Simulation summary

Task: estimate the r²SCAN+D3(BJ)-ATM result for V_O⁰ (site 2 of 3) in Sr2AlBiO6 in P2_1/c, #14 (pure-element reservoirs, 40-atom supercell) (remark: doubtful: it includes the strain energy of another functional's geometry).
Answer: E_form 2.23 eV

Q: What does r²SCAN+rVV10 give for a neutral Fe vacancy in FeIn2S4 in I-42m (35-atom cell, from the pure elements) (remark: doubtful: it includes the strain energy of another functional's geometry)?
A: The E_form is 1.97 eV.

Q: What does mBEEF give for V_Al⁰ in Hf2Ti2Al3 in Cmmm, #65 (pure-element reservoirs, 28-atom supercell) (remark: doubtful: it includes the strain energy of another functional's geometry)?
A: The E_form is 2.75 eV.

Task: estimate the HSE result for Te_Zn⁰ (site 1 of 3) in Cd3Zn3S4Te2 in Cm, #8 (pure-element reservoirs, 36-atom supercell).
Answer: E_form 2.81 eV

Task: estimate the HSE result for a neutral O interstitial in Ge3Si7C2 in P3m1 (36-atom cell, from the pure elements) (remark: doubtful: it includes the strain energy of another functional's geometry).
Answer: E_form -3.28 eV

Q: What does HSE give for H_i⁰ in CoPt4Ni3Si4 in Pm, #6 (pure-element reservoirs, 24-atom supercell) (remark: doubtful: it includes the strain energy of another functional's geometry)?
A: The E_form is 0.81 eV.

Task: estimate the rVV10 result for a neutral Se-on-Zr antisite in Hf2ZrSe2Te4 in P3m1 (36-atom cell, from the pure elements).
Answer: E_form 3.68 eV

Task: estimate the r²SCAN result for a neutral Al-on-Mo antisite in Ti4MoAl3 in P4/mmm (32-atom cell, from the pure elements).
Answer: E_form 0.23 eV

Q: What does PET-MAD-S 1.6 (machine-learned potential) give for a neutral Sn interstitial in AuCuSn2 in P1 (24-atom cell, from the pure elements)?
A: The E_form is 1.14 eV.

Task: estimate the MACE-MPA-0 (machine-learned potential) result for a neutral S-on-Sb antisite (3-fold site) in a sheet of Sb2AsS2 (30-atom cell, from the pure elements).
Answer: E_form 0.40 eV

Q: What does DFT-LDA give for a neutral Sn vacancy (site 3 of 6) in Sn3GeSi in Cm (30-atom cell, from the pure elements) (remark: doubtful: it includes the strain energy of another functional's geometry)?
A: The E_form is 2.53 eV.

Q: What does GGA-PBEsol give for a neutral Pt vacancy (next to 12 Pt) in Pt7Sb in Fm-3m (32-atom cell, Pt-rich)?
A: The E_form is 1.25 eV.

Task: estimate the WC result for As_i⁰ in Ga6AlAsSb6 in R3m, #160 (pure-element reservoirs, 42-atom supercell) (remark: doubtful: it includes the strain energy of another functional's geometry).
Answer: E_form 2.28 eV

Q: What does HSE give for Se_S⁰ (site 2 of 3) in a sheet of NbWS3Se (pure-element reservoirs, 36-atom supercell) (remark: doubtful: it includes the strain energy of another functional's geometry)?
A: The E_form is 0.27 eV.

Q: What does DFT-LDA give for a neutral Nb-on-Al antisite in Nb2Cr3Al in R-3m (24-atom cell, from the pure elements) (remark: doubtful: it includes the strain energy of another functional's geometry)?
A: The E_form is 1.29 eV.

Task: estimate the MACE-MPA-0 (machine-learned potential) result for V_Ga⁰ in UPdGa in P31m, #157 (pure-element reservoirs, 27-atom supercell).
Answer: E_form 2.02 eV

Q: What does HSE06+D3(BJ) give for H_i⁰ in Hf3SnSe8 in P2/m, #10 (pure-element reservoirs, 24-atom supercell) (remark: doubtful: it includes the strain energy of another functional's geometry)?
A: The E_form is 0.43 eV.

Task: estimate the r²SCAN result for V_Ca⁰ in CaScAu4Al2 in R-3m, #166 (pure-element reservoirs, 32-atom supercell).
Answer: E_form 2.57 eV

Task: estimate the r²SCAN result for V_Sb⁰ (site 1 of 3) in Au5Sb3 in Pmm2, #25 (supercell of 32 atoms, under gold-rich conditions) (remark: doubtful: it includes the strain energy of another functional's geometry).
Answer: E_form 0.20 eV

Q: What does r²SCAN+rVV10 give for a neutral N interstitial in Ca2Ni3CuSi2 in P3m1 (32-atom cell, from the pure elements) (remark: doubtful)?
A: The E_form is -0.20 eV.

Task: estimate the MACE-MPA-0 (machine-learned potential) result for a neutral Al-on-Nb antisite in D022 NbAl3 in I4/mmm (36-atom cell, Nb-rich).
Answer: E_form 3.30 eV

Q: What does GGA-PBEsol give for a neutral Mg-on-Si antisite in Mg2Rh2Si in P4/mbm (40-atom cell, from the pure elements)?
A: The E_form is 1.38 eV.

Q: What does MACE-MPA-0 (machine-learned potential) give for a neutral Ge vacancy in HfGeO4 in Cmmm (24-atom cell, from the pure elements)?
A: The E_form is 10.16 eV.

Task: estimate the HSE result for V_Pt⁰ in SrLaPt2P2 in P-3m1, #164 (pure-element reservoirs, 24-atom supercell) (remark: doubtful: it includes the strain energy of another functional's geometry).
Answer: E_form 1.74 eV

Q: What does GGA-PBEsol give for a neutral Ag vacancy in Y5Pd2Ag in Fmmm (32-atom cell, from the pure elements)?
A: The E_form is 1.66 eV.

Task: estimate the r²SCAN result for V_N⁰ in Sc6In2N in Fm-3m, #225 (pure-element reservoirs, 36-atom supercell).
Answer: E_form 4.89 eV

Task: estimate the mBEEF result for V_Ga⁰ (next to 1 In and 3 Se) in InGa3Se3S in R3m, #160 (pure-element reservoirs, 32-atom supercell) (remark: doubtful: it includes the strain energy of another functional's geometry).
Answer: E_form 2.34 eV

Q: What does DFT-LDA give for Mn_Co⁰ in TiMnCoSn in F-43m, #216 (pure-element reservoirs, 32-atom supercell) (remark: doubtful: it includes the strain energy of another functional's geometry)?
A: The E_form is 0.78 eV.

Task: estimate the r²SCAN result for He_i⁰ in Ti2VB2 in P4/mbm, #127 (pure-element reservoirs, 30-atom supercell).
Answer: E_form 2.99 eV

Q: What does GGA-PBEsol give for Sb_In⁰ (site 3 of 3) in In3AlPSb3 in Pmm2, #25 (pure-element reservoirs, 32-atom supercell)?
A: The E_form is 1.48 eV.

Task: estimate the PET-OMat-S (machine-learned potential) result for Te_Se⁰ (site 2 of 2) in Zn6Se5Te in P31m, #157 (pure-element reservoirs, 36-atom supercell).
Answer: E_form 0.65 eV

Q: What does r²SCAN give for V_O⁰ (site 3 of 3) in LaCuO3 in P2_1/c, #14 (pure-element reservoirs, 40-atom supercell)?
A: The E_form is 1.59 eV.